{"compound": "Hg3STe3Zn", "space_group": "R3m, #160", "system": "(11-20)-plane biaxial strain: +2.4%", "method": "DFT-PBEsol", "remark": "without LO-TO splitting", "top optical phonon [cm-1]": 253}
{"compound": "Ir3Sc2Zn", "space_group": "P-3m1, #164", "method": "PET-OMat-S (machine-learned potential)", "remark": "without LO-TO splitting", "top optical phonon [cm-1]": 269}